{"formula": "Sr3HfTiO7", "sg": "I4mm", "case": "+2.4% biaxial strain in the (001) plane, other dimensions held", "xc": "r²SCAN", "mean NN distance [Å]": 2.158, "minimum first-shell distance around Sr [Å]": 2.467, "maximum first-shell bond length around strontium [Å]": 2.945}
{"formula": "Ti₂TaBa₃O₉", "sg": "P4/mmm", "case": "+1.12% [100]/[001] shear strain", "xc": "r²SCAN", "mean NN distance [Å]": 2.153, "minimum first-shell distance around Ba [Å]": 2.752, "maximum first-shell bond length around barium [Å]": 2.980}
{"formula": "Zn₂Si₂S₃Te₃", "sg": "C2/m", "case": "+1.5% [001]/[010] shear strain", "xc": "GGA-PBE", "mean NN distance [Å]": 2.438, "minimum first-shell distance around S [Å]": 2.202, "maximum first-shell bond length around sulfur [Å]": 2.720}
{"formula": "Hf₂TaN₃", "sg": "P6̄m2", "case": "keeping the TaNb₂N₃ lattice", "xc": "GGA-PBEsol", "mean NN distance [Å]": 2.199, "average distance from the Hf site to its 6 nearest neighbors [Å]": 2.234}
{"formula": "SnTiPbSrO₆", "sg": "Pmm2", "case": "keeping the BaSrTiSnO₆ lattice", "xc": "LDA", "mean NN distance [Å]": 2.051, "average distance from the Pb site to its 12 nearest neighbors [Å]": 2.845}
{"formula": "HfNiSi", "sg": "F-43m", "case": "+3% biaxial strain in the (001) plane, other dimensions held", "xc": "GGA-PBEsol", "mean NN distance [Å]": 2.527, "minimum first-shell distance around Hf [Å]": 2.527, "maximum first-shell bond length around hafnium [Å]": 2.527}
{"formula": "In₂SSeTe", "sg": "R3m", "case": "keeping the Sb₂SSeTe lattice", "xc": "PBE+D3(BJ)", "mean NN distance [Å]": 2.740}
{"formula": "SnTiBa₂O₆", "sg": "Fm3̄m", "case": "keeping the Ba₂ZrSnO₆ lattice", "xc": "GGA-PBE", "mean NN distance [Å]": 2.245, "average distance from the Ti site to its 6 nearest neighbors [Å]": 2.047}
{"formula": "cubic Laves phase Co₂Nb", "case": "+2% biaxial strain parallel to (001), zero out-of-plane strain", "xc": "GGA-PBE", "mean NN distance [Å]": 2.531, "minimum first-shell distance around Nb [Å]": 2.795, "maximum first-shell bond length around niobium [Å]": 2.948}
{"formula": "PbSi₅Ge₆", "sg": "P3m1", "case": "under uniaxial strain of +3% in the [0001] direction, other dimensions fixed", "xc": "r²SCAN", "mean NN distance [Å]": 2.454, "minimum first-shell distance around Si [Å]": 2.428, "maximum first-shell bond length around silicon [Å]": 2.469}
{"formula": "Ta3Se8", "sg": "R-3", "case": "on the lattice of Ir3Se8", "xc": "GGA-PBEsol", "mean NN distance [Å]": 2.469, "average distance from the Ta site to its 6 nearest neighbors [Å]": 2.488}
{"formula": "La2CdS4", "sg": "I-42d", "case": "on the lattice of La2CdSe4", "xc": "GGA-PBE", "mean NN distance [Å]": 2.690, "average distance from the S site to its 4 nearest neighbors [Å]": 2.852}
{"formula": "TaHfSe₄", "sg": "P2/m", "case": "+2.4% biaxial strain parallel to (100), zero out-of-plane strain", "xc": "PBE+D3(BJ)", "mean NN distance [Å]": 2.629, "minimum first-shell distance around Se [Å]": 2.617, "maximum first-shell bond length around selenium [Å]": 2.679}
{"formula": "TaNbAl6", "sg": "P4/mmm", "case": "+1% biaxial strain in the (001) plane, other dimensions held", "xc": "GGA-PBEsol", "mean NN distance [Å]": 2.733, "minimum first-shell distance around Al [Å]": 2.733, "maximum first-shell bond length around aluminum [Å]": 2.884}
{"formula": "GeSSe", "case": "2D form", "xc": "GGA-PBE", "mean NN distance [Å]": 2.470, "vertical height h between the lowest and highest atoms [Å]": 3.062, "a-axis lattice constant [Å]": 3.538, "lattice parameter b [Å]": 6.116, "average distance from the Ge site to its 6 nearest neighbors [Å]": 2.507}
{"formula": "gamma-MoC", "case": "+1.5% [11̄00]/[112̄0] shear strain", "xc": "GGA-PBE", "mean NN distance [Å]": 2.194, "minimum first-shell distance around Mo [Å]": 2.194, "maximum first-shell bond length around molybdenum [Å]": 2.203}
{"formula": "AlNi₂", "sg": "P3̄m1", "case": "under uniaxial strain of +4.5% in the [112̄0] direction, other dimensions fixed", "xc": "r²SCAN", "mean NN distance [Å]": 2.410, "minimum first-shell distance around Ni [Å]": 2.387, "maximum first-shell bond length around nickel [Å]": 2.998}
{"formula": "ordered GeS₀.₅Se₀.₅", "case": "2D form, +1.2% in-plane biaxial strain", "xc": "GGA-PBE", "mean NN distance [Å]": 2.469, "vertical height h between the lowest and highest atoms [Å]": 2.487, "minimum first-shell distance around S [Å]": 2.398, "maximum first-shell bond length around sulfur [Å]": 2.530}
{"formula": "ordered AlP₀.₂As₀.₈", "sg": "I4̄", "case": "keeping the Ga₅PAs₄ lattice", "xc": "LDA", "mean NN distance [Å]": 2.387, "average distance from the Al site to its 4 nearest neighbors [Å]": 2.410}
{"formula": "BaCaRu2O6", "sg": "Imm2", "case": "on the lattice of BaSrRu2O6", "xc": "GGA-PBE", "mean NN distance [Å]": 2.125, "average distance from the Ca site to its 12 nearest neighbors [Å]": 2.842}
{"formula": "WSeTe", "case": "2D form, +1% in-plane biaxial strain", "xc": "GGA-PBEsol", "mean NN distance [Å]": 2.600, "vertical height h between the lowest and highest atoms [Å]": 3.466, "minimum first-shell distance around W [Å]": 2.545, "maximum first-shell bond length around tungsten [Å]": 2.708}
{"formula": "Ni₅Pt₄Fe₂Mn", "sg": "Pmm2", "case": "under uniaxial strain of +3% in the [100] direction, other dimensions fixed", "xc": "GGA-PBEsol", "mean NN distance [Å]": 2.553, "minimum first-shell distance around Ni [Å]": 2.440, "maximum first-shell bond length around nickel [Å]": 2.751}
{"formula": "ReSSe", "case": "sheet", "xc": "GGA-PBEsol", "mean NN distance [Å]": 2.433, "vertical height h between the lowest and highest atoms [Å]": 3.441, "a-axis lattice constant [Å]": 3.071, "average distance from the Re site to its 6 nearest neighbors [Å]": 2.474}
{"formula": "Ga₅In₂As₂Sb₅", "sg": "Cm", "case": "+1% biaxial strain parallel to (100), zero out-of-plane strain", "xc": "GGA-PBEsol", "mean NN distance [Å]": 2.598, "minimum first-shell distance around Ga [Å]": 2.490, "maximum first-shell bond length around gallium [Å]": 2.690}